Calculated properties

We ran r2SCAN+rVV10 on HfZn2Sn (P4/mmm) and found that its bulk modulus is 110 GPa.

We ran DFT-r2SCAN on ReNi2 (Immm) and found that its bulk modulus is 298 GPa.

When Rb2TcBr4Cl2 (I4/mmm, #139) is calculated with r2SCAN+rVV10, the bulk modulus is 18 GPa.

When Mg4Te3S (P-43m) is calculated with r2SCAN+rVV10, the bulk modulus is 43 GPa.